First-principles data

[r²SCAN+U] CoAsO4 (Cmmm), non-spin-polarized: ΔH_f = -1.3 eV per atom
[r²SCAN+U] CsCoF4 (P4/mmm): highest magnetic moment on any atom = 3.08 μB, net magnetization = 0.00 T, energetic preference for ferromagnetism over the lowest-lying alternative ordering = -129 meV per magnetic atom